DFT results

## zinc-blende MgSe (space group F-43m), -2.25% biaxial strain in the (110) plane, other dimensions held
r2SCAN results
average distance from each atom to its closest neighbor: 2.530 angstrom
shortest Se nearest-neighbour distance: 2.530 angstrom
maximum first-shell bond length around selenium: 2.537 angstrom

## fluorite-type PtIn2, shear strain of +1.5% between the [110] and [001] directions
HSE06 results
lowest optical-branch frequency at the BZ center (negative for an imaginary mode): 133.5 1/cm

## PdF3 (space group R-3c)
BLYP results
lowest optical-branch frequency at the BZ center (negative for an imaginary mode): 132.7 1/cm

## tetragonal La2Rh4ZnGe3 (space group P-4m2)
r2SCAN results
cell length a: 4.254 angstrom
c-axis lattice parameter: 10.24 angstrom
crystal density: 8.720 g/cm³
average distance from each atom to its closest neighbor: 2.637 angstrom

## monoclinic Cs3LaSc2S6 (space group Cm)
r2SCAN results
remark: doubtful
m_e*: 0.73 m0

## tetragonal CeSnO4 (space group P4/mmm), superlattice, 1/1 stacking
SevenNet-0 (machine-learned potential) results
formation energy: -2.37 eV per atom

## BaZnCuSi (space group R3m)
vdW-DF results
electronic DOS in a window of about ±0.2 eV centered on the Fermi energy: 0.622 states/eV per atom
average v_F: 4.124 10⁵ m/s

## hexagonal Hf2ScN (space group P6_3/mmc)
r2SCAN results
calculated VBM–CBM gap: 0.00 eV